rhombohedral aluminum silicide Al6Si5 (R-3c), at 15 GPa / SCAN / calculated band gap: 0.52 eV
orthorhombic CCl2F2 (Freon 12) (Fdd2), at 1 GPa / B1WC / calculated band gap: 7.41 eV